Computed values

formula; space group; case; functional; remark; result; measured
TiNi2SiGe; I4mm; 1 + 1 superlattice; MACE-MPA-0 (machine-learned potential); -; "modulus of rigidity (Hill average) 73.78 GPa; polycrystalline Young's modulus (Hill) 193.5 GPa; maximum phonon frequency at Γ (simulation cell) 425.1 cm⁻¹; ν_VRH 0.311; polycrystalline longitudinal elastic wave velocity vl 6.439 km s⁻¹; transverse elastic wave velocity in the polycrystal 3.370 km s⁻¹"; -
LaYAl2O6; P4/mmm; 1 + 1 superlattice; DFT (PBEsol); -; "modulus of rigidity (Hill average) 142.0 GPa; polycrystalline Young's modulus (Hill) 348.3 GPa; median photon energy of the optical transitions 8.434 eV; ν_VRH 0.226; polycrystalline longitudinal elastic wave velocity vl 8.130 km s⁻¹; transverse elastic wave velocity in the polycrystal 4.837 km s⁻¹"; -
Cr5Mo; Cmmm, No. 65; -; SevenNet-0 (machine-learned potential); -; "modulus of rigidity (Hill average) 21.67 GPa; polycrystalline Young's modulus (Hill) 62.68 GPa; ν_VRH 0.447; polycrystalline longitudinal elastic wave velocity vl 5.293 km s⁻¹; transverse elastic wave velocity in the polycrystal 1.645 km s⁻¹; Debye temperature ΘD from the average sound velocity 241.7 K"; -
CdPbAsP; I212121; 1 + 1 superlattice; PET-MAD-S 1.6 (machine-learned potential); -; "modulus of rigidity (Hill average) 21.06 GPa; polycrystalline Young's modulus (Hill) 55.74 GPa; maximum phonon frequency at Γ (simulation cell) 280.3 cm⁻¹; ν_VRH 0.323; polycrystalline longitudinal elastic wave velocity vl 3.599 km s⁻¹; transverse elastic wave velocity in the polycrystal 1.839 km s⁻¹"; -
S2Se2VZn2; P-4, No. 81; superlattice with 2/2 periodicity; SevenNet-l3i5 (machine-learned potential); -; "modulus of rigidity (Hill average) 18.03 GPa; polycrystalline Young's modulus (Hill) 46.33 GPa; ν_VRH 0.285; polycrystalline longitudinal elastic wave velocity vl 3.808 km s⁻¹; transverse elastic wave velocity in the polycrystal 2.088 km s⁻¹; Debye temperature ΘD from the average sound velocity 243.2 K"; -
V6GaIr; F4132; 2 + 2 superlattice; MACE-MPA-0 (machine-learned potential); -; "modulus of rigidity (Hill average) 82.73 GPa; polycrystalline Young's modulus (Hill) 209.0 GPa; ν_VRH 0.263; polycrystalline longitudinal elastic wave velocity vl 5.424 km s⁻¹; transverse elastic wave velocity in the polycrystal 3.075 km s⁻¹; Debye temperature ΘD from the average sound velocity 427.9 K"; -
ordered Zr0.5Ti0.5Cl2Br2; P2, No. 3; superlattice with 1/1 periodicity; PET-MAD-S 1.6+D3(BJ) (machine-learned potential); -; "modulus of rigidity (Hill average) 7.27 GPa; polycrystalline Young's modulus (Hill) 18.51 GPa; maximum phonon frequency at Γ (simulation cell) 356.4 cm⁻¹; ν_VRH 0.274"; -
In2NbVO8; C2/m; 2 + 2 superlattice; PET-OMAD-S (machine-learned potential); -; "modulus of rigidity (Hill average) 37.14 GPa; polycrystalline Young's modulus (Hill) 95.28 GPa; ν_VRH 0.282; polycrystalline longitudinal elastic wave velocity vl 5.001 km s⁻¹; transverse elastic wave velocity in the polycrystal 2.753 km s⁻¹; Debye temperature ΘD from the average sound velocity 377.6 K"; -
tin disulfide (SnS2); I-42d, No. 122; -; r2SCAN meta-GGA; -; "modulus of rigidity (Hill average) 8.31 GPa; polycrystalline Young's modulus (Hill) 20.94 GPa; c11 26.32 GPa; c12 1.50 GPa; c13 18.26 GPa; c33 30.43 GPa"; -
NbNi3Ta; P4mm, No. 99; superlattice with 1/1 periodicity; MACE-MPA-0 (machine-learned potential); -; "modulus of rigidity (Hill average) 71.00 GPa; polycrystalline Young's modulus (Hill) 187.2 GPa; maximum phonon frequency at Γ (simulation cell) 217.1 cm⁻¹; ν_VRH 0.318"; -
ordered HgSn0.5Ge0.5AsP; C2, No. 5; superlattice with 1/1 periodicity; MACE-MPA-0 (machine-learned potential); -; "modulus of rigidity (Hill average) 12.91 GPa; polycrystalline Young's modulus (Hill) 35.95 GPa; maximum phonon frequency at Γ (simulation cell) 301.1 cm⁻¹; ν_VRH 0.392; polycrystalline longitudinal elastic wave velocity vl 3.365 km s⁻¹; transverse elastic wave velocity in the polycrystal 1.420 km s⁻¹"; -
Ta2Mo2CoIrRh2; Pmmm; 1 + 1 superlattice; PET-OMat-S (machine-learned potential); -; "modulus of rigidity (Hill average) 97.16 GPa; polycrystalline Young's modulus (Hill) 257.7 GPa; ν_VRH 0.326; polycrystalline longitudinal elastic wave velocity vl 5.182 km s⁻¹; transverse elastic wave velocity in the polycrystal 2.631 km s⁻¹; Debye temperature ΘD from the average sound velocity 356.4 K"; -
GeZr2; I4/mcm, No. 140; -; PET-OMat-S (machine-learned potential); -; "modulus of rigidity (Hill average) 84.00 GPa; polycrystalline Young's modulus (Hill) 204.3 GPa; c11 212.9 GPa; c12 62.87 GPa; c13 71.99 GPa; c33 242.6 GPa"; -
ordered Zr0.5Ti0.5SeHBr; R3m, No. 160; superlattice with 1/1 periodicity; PET-OMAD-S+D3(BJ) (machine-learned potential); -; "modulus of rigidity (Hill average) 31.98 GPa; polycrystalline Young's modulus (Hill) 79.87 GPa; c11 158.0 GPa; c12 46.07 GPa; c13 14.03 GPa; c33 66.75 GPa"; -
Fe2RuRhPt2; P4mm; 1 + 1 superlattice; PET-OMat-S (machine-learned potential); not the ground state; "modulus of rigidity (Hill average) 141.0 GPa; polycrystalline Young's modulus (Hill) 341.7 GPa; ν_VRH 0.212; polycrystalline longitudinal elastic wave velocity vl 5.120 km s⁻¹; transverse elastic wave velocity in the polycrystal 3.096 km s⁻¹; Debye temperature ΘD from the average sound velocity 430.3 K"; -
YLuTa2N4; P-6m2; 2 + 2 superlattice; MACE-MPA-0 (machine-learned potential); -; "modulus of rigidity (Hill average) 174.3 GPa; polycrystalline Young's modulus (Hill) 436.3 GPa; ν_VRH 0.252; polycrystalline longitudinal elastic wave velocity vl 6.601 km s⁻¹; transverse elastic wave velocity in the polycrystal 3.804 km s⁻¹; Debye temperature ΘD from the average sound velocity 553.2 K"; -
AsCaH; R3m, No. 160; -; PBEsol+D3(BJ); -; "modulus of rigidity (Hill average) 28.25 GPa; polycrystalline Young's modulus (Hill) 70.99 GPa; c11 84.36 GPa; c12 32.38 GPa; c13 30.26 GPa; c33 83.19 GPa"; -
Y10BC; P2/m; 1 + 1 superlattice; MACE-MPA-0 (machine-learned potential); -; "modulus of rigidity (Hill average) 22.84 GPa; polycrystalline Young's modulus (Hill) 58.58 GPa; ν_VRH 0.282; polycrystalline longitudinal elastic wave velocity vl 4.111 km s⁻¹; transverse elastic wave velocity in the polycrystal 2.263 km s⁻¹; Debye temperature ΘD from the average sound velocity 246.4 K"; -
PbPdSe; Pca2_1, No. 29; -; MACE-MPA-0 (machine-learned potential); -; "modulus of rigidity (Hill average) 16.27 GPa; polycrystalline Young's modulus (Hill) 44.67 GPa; maximum phonon frequency at Γ (simulation cell) 151.0 cm⁻¹; ν_VRH 0.373; polycrystalline longitudinal elastic wave velocity vl 2.933 km s⁻¹; transverse elastic wave velocity in the polycrystal 1.319 km s⁻¹"; -
FeMoTi3V3; R-3, No. 148; superlattice with 2/2 periodicity; MACE-MPA-0 (machine-learned potential); doubtful: it relaxed to a cell whose proportions differ from the given one's by over 8%; "modulus of rigidity (Hill average) 25.46 GPa; polycrystalline Young's modulus (Hill) 71.23 GPa; ν_VRH 0.399; polycrystalline longitudinal elastic wave velocity vl 4.821 km s⁻¹; transverse elastic wave velocity in the polycrystal 1.978 km s⁻¹; Debye temperature ΘD from the average sound velocity 274.6 K"; -
Sc4Ru2LiCu; P4/nmm; 2 + 2 superlattice; PET-OMat-S (machine-learned potential); -; "modulus of rigidity (Hill average) 38.57 GPa; polycrystalline Young's modulus (Hill) 102.3 GPa; ν_VRH 0.326; polycrystalline longitudinal elastic wave velocity vl 5.223 km s⁻¹; transverse elastic wave velocity in the polycrystal 2.653 km s⁻¹; Debye temperature ΘD from the average sound velocity 343.3 K"; -
2H-gold; -; -; EAM (force field); -; "modulus of rigidity (Hill average) 28.44 GPa; polycrystalline Young's modulus (Hill) 80.70 GPa; c11 211.8 GPa; c12 155.7 GPa; c13 132.5 GPa; c33 228.4 GPa"; "Au (Fm-3m): shear modulus 29 GPa; Au (phase not stated): Young's modulus 79 GPa (polycrystal, bonding wire, >99.99% purity)"
Ga2IrLi2Ni2Ru; P-4m2, No. 115; superlattice with 1/1 periodicity; SevenNet-l3i5 (machine-learned potential); -; "modulus of rigidity (Hill average) 51.05 GPa; polycrystalline Young's modulus (Hill) 139.3 GPa; ν_VRH 0.364; polycrystalline longitudinal elastic wave velocity vl 5.055 km s⁻¹; transverse elastic wave velocity in the polycrystal 2.335 km s⁻¹; Debye temperature ΘD from the average sound velocity 337.4 K"; -
Fe2CoGe; F-43m; -; PET-OMat-S (machine-learned potential); -; "modulus of rigidity (Hill average) 84.33 GPa; polycrystalline Young's modulus (Hill) 221.8 GPa; c11 264.2 GPa; c12 167.0 GPa; c44 121.9 GPa; ν_VRH 0.315"; -